Simulation summary

Task: estimate the r²SCAN+rVV10 result for the reaction Ru(EtCp)* + H2 → RuH* + EtCpH on amorphous Ta2O5 (4.7 OH per nm²) with Ru(EtCp)2 chemisorbed at a surface O-H site as O-Ru(EtCp)* after loss of one ethylcyclopentadiene molecule (cell footprint 1.27 nm²) (remark: not checked against measurements; one patch of a glass that a learned potential made; the slab has a lower form).
Answer: ΔEr for non-interacting reactants going to non-interacting products, with the surface annealed 4.07 eV

Q: What does r²SCAN+rVV10 give for BMe3 adsorbed on a free monolayer of MoS2 (molecularly adsorbed at 0.72 per nm²)?
A: The net atoms-in-molecules (Bader) charge on the adsorbate is -0.01 e and the adsorbate-induced shift of the vacuum level is -0.08 eV.

Task: estimate the r²SCAN+rVV10 result for tetragonal HfO2 (P42/nmc) (epitaxially strained to the (101) plane of the polar phase at -2% biaxial strain, in its own lowest-energy orientation).
Answer: ρ 10.786 g/cc and effective IR-active phonon frequency 193 cm⁻¹

Task: estimate the RPBE//rev-vdW-DF2 result for CHOH* → HCO* + H* on the Si-terminated C54-TiSi2(111) surface (remark: not checked against measurements).
Answer: energy of reaction with all species adsorbed separately -0.67 eV